Calculated properties

Formula, Symmetry, Case, Theory, Result
InGa2SbAs2, Cm, -, DFT (PBEsol), "minimum optical phonon frequency ω_min at the Γ point (imaginary modes negative) 53.35 cm^-1; κl,avg (300 K) 14.62 W/m-K; orientation-averaged phonon thermal conductivity at 300 K for isotopically pure material 14.74 W/m-K"
V2In, I4/mmm, "biaxial ε∥ = -2%, (001) plane", PET-MAD-S 1.6 (machine-learned potential), minimum optical phonon frequency ω_min at the Γ point (imaginary modes negative) 173.2 cm^-1
LiLa2CuO2S2, P-4m2, "under biaxial strain of +1.6% in the (100) plane, other dimensions fixed", r2SCAN meta-GGA, minimum optical phonon frequency ω_min at the Γ point (imaginary modes negative) 58.42 cm^-1; mean high-frequency relative permittivity 5.712; long-wavelength refractive index n∞ averaged over polarisation directions 2.390
W2IrPt, I4/mmm, -, PET-OMat-S (machine-learned potential), minimum optical phonon frequency ω_min at the Γ point (imaginary modes negative) 104.2 cm^-1